Cd3Hg3S5Se (space group P3m1) | MACE-MPA-0 (machine-learned potential) | volume per atom: 27.3 Å^3/atom
tetragonal SrPd2Ge2 (space group No. 139), on the lattice of SrNi2Ge2 | optB88-vdW | electronic DOS in a window of about ±0.2 eV centered on the Fermi energy: 0.602 states/eV per atom
tetragonal In3As2Sb (space group No. 119) | MS2 (remark: doubtful: it includes the strain energy of another functional's geometry) | formation energy per atom: -0.17 eV atom⁻¹
hexagonal W3MoSe8 (space group No. 187) | r2SCAN+rVV10 | formation energy per atom: -0.65 eV atom⁻¹